First-principles data

Al₆CoCu₂Ni₃ (No. 38), neutral V_Cu center (14-fold site), 24-atom cell by r2SCAN meta-GGA → mean outward NN displacement Δr around the defect -0.039 Å, largest displacement of a host atom 0.086 Å
H₄PtSr₂ (No. 139), neutral V_H center (12-fold site), 35-atom cell by r2SCAN meta-GGA → mean outward NN displacement Δr around the defect -0.018 Å, largest displacement of a host atom 0.213 Å
Pt₃S₄Se₄Sn (No. 156), neutral V_Sn center, 48-atom cell by r2SCAN+D3(BJ) → mean outward NN displacement Δr around the defect 0.001 Å, largest displacement of a host atom 0.462 Å
Al₄As₅In₄P₃ (No. 8), neutral As_Al center (next to 2 As and 2 P), 32-atom cell by r2SCAN meta-GGA → mean outward NN displacement Δr around the defect 0.131 Å, largest displacement of a host atom 0.203 Å
MnO₆SnY₂ (No. 146), neutral V_Sn center, 40-atom cell by r2SCAN meta-GGA → mean outward NN displacement Δr around the defect 0.258 Å, largest displacement of a host atom 0.370 Å
CMg₂NZr₄ (No. 164), neutral N_C center, 32-atom cell by r2SCAN meta-GGA → mean outward NN displacement Δr around the defect -0.013 Å, largest displacement of a host atom 0.022 Å
GePbSi₅Sn (No. 8), neutral V_Sn center, 32-atom cell by r2SCAN meta-GGA → mean outward NN displacement Δr around the defect -0.481 Å, largest displacement of a host atom 1.441 Å
Mo₂S₈TaV (No. 187), neutral v_S center (site 4 of 4), 36-atom cell by rVV10 → mean outward NN displacement Δr around the defect 0.343 Å, largest displacement of a host atom 1.437 Å
CoHfNi₄ (No. 216), neutral V_Hf center, 24-atom cell by GGA-PBEsol → mean outward NN displacement Δr around the defect -0.034 Å, largest displacement of a host atom 0.107 Å
KBiO3 (Pn-3), neutral O vacancy (2-fold site), 60-atom cell by r2SCAN meta-GGA → mean outward NN displacement Δr around the defect 0.105 Å, largest displacement of a host atom 0.206 Å
Ge7C (Imm2), neutral Ge vacancy (site 7 of 7), 32-atom cell by r2SCAN meta-GGA → mean outward NN displacement Δr around the defect -0.558 Å, largest displacement of a host atom 1.996 Å
HfTi2SnS8 (P2/m), neutral S vacancy (next to 2 Sn and 1 Ti), 24-atom cell by r2SCAN+D3(BJ) → mean outward NN displacement Δr around the defect 0.031 Å, largest displacement of a host atom 0.335 Å
FeMg₂Pd₉ (No. 123), neutral V_Fe center, 48-atom cell by r2SCAN meta-GGA → mean outward NN displacement Δr around the defect -0.002 Å, largest displacement of a host atom 0.027 Å
Cu₄GaGe (No. 12), neutral Ga_Cu center (next to 7 Cu, 4 Ga and 1 Ge), 24-atom cell by r2SCAN meta-GGA → mean outward NN displacement Δr around the defect 0.048 Å, largest displacement of a host atom 0.356 Å
MgS₅SeZn₅ (No. 6), neutral V_S center (site 2 of 5), 24-atom cell by HSE06 hybrid DFT → mean outward NN displacement Δr around the defect -0.136 Å, largest displacement of a host atom 0.717 Å
HfIrCoAl (F-43m), neutral Ir vacancy, 32-atom cell by r2SCAN meta-GGA → mean outward NN displacement Δr around the defect -0.076 Å, largest displacement of a host atom 0.182 Å